According to r2SCAN meta-GGA, AgLa$_2$Pd$_2$ (P4/mbm) has a L* (CIELAB colour) of 76, an a* (CIELAB colour) of 2, a CIELAB b* of 10 and a C* value in CIELAB color space of 10.

At the r2SCAN meta-GGA level, Cr$_2$NiRh (P4/mmm) shows a L* (CIELAB colour) of 82, an a* (CIELAB colour) of -5, a CIELAB b* of -3 and a C* value in CIELAB color space of 6.